Calculated properties

Task: estimate the r²SCAN+rVV10 result for a (10-14)-oriented surface of Li2TlMgSbSe4 (#186) (remark: perhaps lowered by a distortion).
Answer: surface energy 0.49 J/m²

Task: estimate the DFT-r2SCAN result for the (010) surface of Mn4SiB4 (Immm).
Answer: surface energy 1.68 J/m²

Task: estimate the r²SCAN+rVV10 result for the (0001) surface of Ta2Mo2O11 (R-3m).
Answer: surface energy 0.26 J/m²

Task: estimate the DFT-r2SCAN result for a (10-1)-oriented surface of ordered Sn0.1Si0.9 (#12).
Answer: surface energy 1.40 J/m²

Task: estimate the DFT-r2SCAN result for a (12-32)-oriented surface of indium oxide (In2O3) (#148).
Answer: surface energy 1.35 J/m²

Task: estimate the DFT-r2SCAN result for a (211)-oriented surface of Ag3TaO4 (#217) (remark: perhaps lowered by a distortion).
Answer: surface energy 0.63 J/m²

Q: What does DFT-r2SCAN give for a (001)-oriented surface of La2TmRu2 (#139)?
A: The surface energy is 0.36 J/m².

Task: estimate the r²SCAN+rVV10 result for a (110)-oriented surface of TlIn2F7 (#65) (same facet, different termination) (remark: may be polar).
Answer: surface energy 1.15 J/m²

Task: estimate the DFT-r2SCAN result for the (21-31) surface of LaRu3B2 (P6/mmm).
Answer: surface energy 2.01 J/m²

Q: What does DFT-r2SCAN give for a (112)-oriented surface of Mn2Ni4InGa (#123)?
A: The surface energy is 1.57 J/m².

Q: What does r²SCAN+rVV10 give for a (001)-oriented surface of NbV3O10 (#115)?
A: The surface energy is 0.21 J/m².

Task: estimate the DFT-r2SCAN result for a (100)-oriented surface of HfPd7 (#225).
Answer: surface energy 1.80 J/m²

Q: What does r²SCAN+rVV10 give for the (100) surface of In2Ga3AlAs6 (P1)?
A: The surface energy is 0.77 J/m².

Task: estimate the DFT-r2SCAN result for a (103)-oriented surface of HfTa2C3 (#71).
Answer: surface energy 1.78 J/m²

Task: estimate the DFT-r2SCAN result for the (001) surface of Eu2HoTaO6 (P21/c) (remark: may be polar).
Answer: surface energy 1.22 J/m²

Q: What does DFT-r2SCAN give for a (112)-oriented surface of NiBe3 (#139) (spin polarization neglected)?
A: The surface energy is 2.29 J/m².

Q: What does r²SCAN+U give for a (221)-oriented surface of molybdenum dioxide (MoO2) (#60)?
A: The surface energy is 1.32 J/m².

Task: estimate the DFT-PBEsol result for a (101)-oriented surface of L10 PtZn.
Answer: surface energy 1.56 J/m²

Task: estimate the DFT-r2SCAN result for a (211)-oriented surface of cubic Laves phase CuBe2.
Answer: surface energy 2.51 J/m²

Q: What does DFT-r2SCAN give for a (11-23)-oriented surface of CuBe3AlO5 (#160) (remark: may be polar)?
A: The surface energy is 1.81 J/m².

Q: What does DFT-r2SCAN give for a (130)-oriented surface of Cs2RbTeF (#74)?
A: The surface energy is 0.30 J/m².

Task: estimate the DFT-r2SCAN result for a (100)-oriented surface of magnesium orthosilicate (Mg2SiO4) (#227).
Answer: surface energy 1.61 J/m²

Task: estimate the DFT-r2SCAN result for a (111)-oriented surface of C49 titanium disilicide.
Answer: surface energy 1.68 J/m²

Task: estimate the DFT-r2SCAN result for a (211)-oriented surface of L21 HfMnRh2.
Answer: surface energy 2.26 J/m²